1. Pmmn Cu3Sn(021) on R-3m GeSb2Te4(0001): r2SCAN+rVV10 (remark: this method failed a lab check: work of separation) work of separation 0.59 J/m^2
2. P2_1/m HfS3(001) on P6_3mc ZnO(11-20): r2SCAN+rVV10 work of separation 0.37 J/m^2, shortest distance across the interface 2.80 Å, interfacial dipole -0.84 eV